Computed values

r2SCAN predicts that a Ga atom (bonded to 4 O; 3.69 Å from the defect) at interstitial H (charge -1; as a hydroxyl; nearest metals Ga at 2.5 Å, Ga at 2.5 Å, Ga at 2.8 Å, Ga at 2.9 Å and Ga at 3.1 Å) in Ga₂O₃ with an amorphous structure (remark: such values missed their lab check; a learned potential made the glass; metals trap two of the electrons; the sign means little, as η is near 1) has a gallium-71 quadrupolar coupling C_Q of 7.1 MHz and an EFG asymmetry parameter η of 0.97.
r2SCAN gives a Ga atom (bonded to 6 O at 1.91 to 2.15 Å) in In-Ga-O in the amorphous phase (In:Ga at. ratio 1:2) (defect-free, melt-quenched sample 7) (remark: such values missed their lab check; a learned potential made the glass) a gallium-71 quadrupolar coupling C_Q of 19.3 MHz and an EFG asymmetry parameter η of 0.17.
LAK on r²SCAN geometries gives a Ga atom (with a share of the trapped electrons; neighbours O at 1.86, 1.87 and 2.05 Å; nearest metal Zn at 2.40 Å; 2.12 Å from the defect) at an O vacancy with one H 2.5 Å away (charge -1; as H on metal; the missing O was bonded to 2 Ga and 2 Zn; the metals nearest to the vacant site are Zn at 1.6 Å, Ga at 2.1 Å, Ga at 2.2 Å, Zn at 2.4 Å and Ga at 3.6 Å) in Ga-Zn-O in the amorphous phase (Ga:Zn at. ratio 2:1) (remark: such values missed their lab check; a learned potential made the glass; metals trap two of the electrons) a gallium-71 quadrupolar coupling C_Q of 34.5 MHz and an EFG asymmetry parameter η of 0.55.
r2SCAN predicts that a Ga atom (bonded to 4 O; 3.02 Å from the defect) at interstitial H (charge +1; as a hydroxyl; nearest metals Ga at 2.3 Å, Zn at 2.4 Å, Zn at 2.8 Å, Ga at 3.0 Å and Ga at 3.3 Å) in Ga-Zn-O in the amorphous phase (Ga:Zn at. ratio 5:1) (remark: such values missed their lab check; a learned potential made the glass) has a gallium-71 quadrupolar coupling C_Q of 24.8 MHz and an EFG asymmetry parameter η of 0.29.
r2SCAN gives a Ga atom (bonded to 4 O; 3.16 Å from the defect) (the lower in coupling of 2 such) at an O vacancy with two H 4.2 and 7.2 Å away (charge +2; as one H on metal and a hydroxyl; the missing O was bonded to 3 Ga; the metals nearest to the vacant site are Ga at 1.9 Å, Ga at 2.2 Å, Ga at 2.3 Å, Ga at 3.0 Å and Ga at 3.0 Å) in In-Ga-O in the amorphous phase (In:Ga at. ratio 1:5) (remark: such values missed their lab check; a learned potential made the glass) a gallium-71 quadrupolar coupling C_Q of -20.1 MHz and an EFG asymmetry parameter η of 0.84.
r2SCAN gives a Ga atom (bonded to 4 O; to 5 O without the defect; 2.34 Å from the defect) at interstitial H (charge -1; as a hydroxyl; nearest metals Ga at 2.3 Å, Ga at 2.5 Å, Ga at 2.5 Å, Ga at 2.6 Å and Ga at 2.7 Å) in non-crystalline In–Ga–Zn oxide with [In]:[Ga]:[Zn] = 1:4:1 (remark: such values missed their lab check; a learned potential made the glass; it may ionize in a larger cell; metals trap two of the electrons, and in HSE06 such forms are almost never as stable as charge +1) a gallium-71 quadrupolar coupling C_Q of -26.1 MHz and an EFG asymmetry parameter η of 0.78.